crystal & space group & case & theory & remark & width-normalized ballistic conductance at ΔE$_{F}$ = -0.2 eV [G₀/nm] & width-normalized ballistic conductance at ΔE$_{F}$ = -0.1 eV [G₀/nm] & width-normalized ballistic conductance at ΔE$_{F}$ = +0.1 eV [G₀/nm] & width-normalized ballistic conductance at ΔE$_{F}$ = +0.2 eV [G₀/nm] \\
\hline
titanium trialuminide & I4/mmm & free-standing 2.97 nm thick (112) film, D0₂₂ structure, 13 atomic layers, 300 K, current along [1$\bar{1}$0] & r²SCAN & not checked against measurements; magnetic here, unlike the bulk, perhaps spuriously; functionals differ widely on its moments & 12.9 & 12.7 & 11.1 & 10.7 \\